DFT results

Q: What does r2SCAN on PBEsol geometries give for amorphous-phase Ru₃₆Si₅₄N₁₀ (melt-quenched) (remark: a learned potential made the glass)?
A: The Ru share of the Fermi-level PDOS (approx.) is 86 %, the Si share of the Fermi-level PDOS (approx.) is 12 % and the N share of the Fermi-level PDOS (approx.) is 2 %.

Q: What does r2SCAN on PBEsol geometries give for amorphous-phase Ti₃₀Si₄₅N₂₅ (melt-quenched) (remark: a learned potential made the glass)?
A: The Ti share of the Fermi-level PDOS (approx.) is 79 %, the Si share of the Fermi-level PDOS (approx.) is 15 % and the N share of the Fermi-level PDOS (approx.) is 6 %.